First-principles data

When intact adsorbed Hf(NEtMe)4 on hydroxylated m-HfO2(-111) with 2.3 terminal OH, 2.3 bridging OH and 2.3 H2O per nm² (coverage 0.76 per nm²) is calculated with r2SCAN on r2SCAN+rVV10 geometries (remark: at best metastable, as a reacted form is lower; a bond of the surface opens), the adsorbate-induced VL shift vs. the surface before adsorption is -0.24 eV.

When reacted N2O (split into N2 (with no bond to the surface) and O (on Ge)) on Ge(100)(2×1) with 0.5 ML OH and 0.5 ML H paired on each dimer, with OH confined to one side of the row (coverage 0.78 per nm²) is calculated with r2SCAN on r2SCAN+rVV10 geometries (remark: other products may be lower), the adsorbate-induced VL shift vs. the surface before adsorption is 0.05 eV.

We ran r2SCAN on r2SCAN+rVV10 geometries on intact adsorbed HfCl4 on adsorbate-free hexagonal La2O3(0001) (coverage 0.83 per nm²) and found that its adsorbate-induced VL shift vs. the surface before adsorption is 0.98 eV.

We ran r2SCAN on r2SCAN+rVV10 geometries on reacted acetone (turned into C4H9O (with CH3 from the slab, on Si)) on amorphous SiO2 surface with OSiMe3 and OH densities of 2.1 and 2.1 nm⁻², respectively (coverage 0.69 per nm²) (remark: one small patch, and a learned potential made the glass; the surface is metastable, as it has a lower form; other products may be lower) and found that its adsorbate-induced VL shift vs. the surface before adsorption is 0.01 eV.

We ran r2SCAN on r2SCAN+rVV10 geometries on intact adsorbed AsH3 on bare monoclinic-phase ZrO2 (-111) substrate (coverage 0.75 per nm²) and found that its adsorbate-induced VL shift vs. the surface before adsorption is -0.36 eV.

We ran r2SCAN on r2SCAN+rVV10 geometries on reacted HCOOH (split into CHO2 (with no bond to the surface) and H (on N)) on GaN(0001), with NH2 on three in four of the top Ga atoms and NH3 on the rest (coverage 0.95 per nm²) (remark: the slab has an unscreened polarization field; other products may be lower) and found that its adsorbate-induced VL shift vs. the surface before adsorption is 0.95 eV.

When intact adsorbed trimethyl(pyrrolidino)silane on hydroxyl-covered anatase TiO2(001) with a terminal OH density of 4.7 × 10¹⁴ cm⁻² (coverage 0.78 per nm²) is calculated with r2SCAN on r2SCAN+rVV10 geometries (remark: the real surface's full reconstruction is left out; at best metastable, as a reacted form is lower), the adsorbate-induced VL shift vs. the surface before adsorption is -0.71 eV.